DFT results

* Ca2Cu(PO4)2 in P-1: DFT-HSE06 (remark: with a line 85% as strong at 1052 cm⁻¹) frequency of the strongest infrared line in HSE06 1006 cm⁻¹
* YMg2Cr3S8 in R-3m: DFT-HSE06 (remark: with a line 94% as strong at 307 cm⁻¹) frequency of the strongest infrared line in HSE06 369 cm⁻¹
* chalcopyrite copper aluminum diselenide: DFT-HSE06 (remark: with a line 81% as strong at 338 cm⁻¹) frequency of the strongest infrared line in HSE06 365 cm⁻¹